Task: estimate the DFT (PBE) result for InCo₆La₁₂ (Im-3, cubic).
Answer: volume 27.7 Å³/atom

Task: estimate the DFT (PBE) result for Co₃CrSi₄ (R3, rhombohedral).
Answer: density of states within about 0.2 eV of the Fermi level 0.848 states/eV per atom, spin polarisation near the Fermi level -11.26 % and largest spin moment on one atom 0.280 μB